DFT results

crystal, case, theory, remark, normal stress under 20.25% tensile strain [GPa], normal stress under 21% tensile strain [GPa]
Σ3 (22-1)/(001)[1-10] asymmetric tilt grain boundary in fcc Cu, "uniaxial strain along the GB normal at 0 K with no lateral strain, 42-site bicrystal supercell, shortest dimension 2.5 Å, 13 Å between GBs, E_cut = 450 eV, zero strain at the clean bicrystal length, positive in tension", PBEsol, not fully relaxed, 14.8, 15.0